crystal & symmetry & functional & remark & result \\
\hline
Sc3Au2Zn & P4/mmm & DFT (r2SCAN) & - & average partial charge on scandium by Bader partitioning 1.59 e; average partial charge on gold by Bader partitioning -1.73 e; average partial charge on zinc by Bader partitioning -1.31 e \\
intermetallic Cu$_{6}$Ag & No. 139 & DFT (r2SCAN) & - & average partial charge on copper by Bader partitioning 0.01 e; average partial charge on silver by Bader partitioning -0.09 e \\
Sr2PdGe2 & C2/m & DFT (r2SCAN) & - & mean Sr Bader volume 20.4 Å3; mean Pd Bader volume 27.5 Å3; mean Ge Bader volume 30.7 Å3 \\
yttrium iridium silicide YIr$_{3}$Si$_{2}$ & No. 191 & DFT (r2SCAN) & metallic, and in good metals electrons carry most of the heat & ratio of bulk to shear moduli (K/G) 1.77; longitudinal elastic wave velocity (v$_{l}$) 5.64 km s⁻¹; transverse acoustic velocity 3.20 km s⁻¹; v$_{m}$ 3.56 km s⁻¹; θ$_{Debye}$ 419 K; minimum lattice contribution to the thermal conductivity 1.0 W/m-K \\
magnesium iron germanide MgFeGe$_{2}$ & No. 63 & DFT (r2SCAN) & - & Mg-site V$_{zz}$ -2.05 ×10²¹ V/m²; η$_{Q}$(Mg) 0.68; magnitude of e²qQ/h at the Mg site 9.84 MHz; highest pure quadrupole resonance frequency of magnesium 2.75 MHz; Fe-site V$_{zz}$ 4.82 ×10²¹ V/m²; η$_{Q}$(Fe) 0.02 \\
intermetallic Ti$_{5}$Sn$_{3}$ & No. 193 & DFT (r2SCAN) & - & unscreened free-carrier plasma energy ħω_p 2.09 eV; lowest bare plasma energy over all polarisations 1.74 eV; lowest-energy plasmon 16.58 eV; −ε′/ε″ (633 nm) 0.11; solar absorptance α$_{s}$ (opaque) 47 %; VLT (10 nm film) 30 % \\
rubidium manganese iron bromide Rb$_{2}$MnFeBr$_{6}$ & No. 12 & r2SCAN+U+rVV10 & - & μ_0M_s 0.040 T \\
CsCd2F6 & P-31m & DFT (r2SCAN) & - & real part of the dielectric constant at a wavelength of 633 nm -0.25; imaginary part of the dielectric constant at a wavelength of 633 nm 2.2 \\
NbO$_{2}$F & No. 46 & DFT (r2SCAN) & - & nearest-neighbour Nb–O distance 1.82 Å; nearest-neighbour Nb–F distance 2.11 Å \\
intermetallic CaRuIrGa$_{2}$ & No. 129 & DFT (r2SCAN) & - & average partial charge on calcium by Bader partitioning 1.43 e; average partial charge on ruthenium by Bader partitioning -0.54 e; average partial charge on iridium by Bader partitioning -1.50 e; average partial charge on gallium by Bader partitioning 0.31 e \\
intermetallic Pd$_{3}$PtZn & No. 15 & DFT (r2SCAN) & - & nearest-neighbour Pd–Zn distance 2.72 Å; d$_{NN}$(Pd–Pd) 2.73 Å; nearest-neighbour Pd–Pt distance 2.73 Å \\
intermetallic Ta$_{2}$FeRh & No. 123 & DFT (r2SCAN) & - & Ta-site V$_{zz}$ 2.27 ×10²¹ V/m²; η$_{Q}$(Ta) 0.00; magnitude of e²qQ/h at the Ta site 174 MHz; highest pure quadrupole resonance frequency of tantalum 37.3 MHz; Fe-site V$_{zz}$ 3.00 ×10²¹ V/m²; η$_{Q}$(Fe) 0.00 \\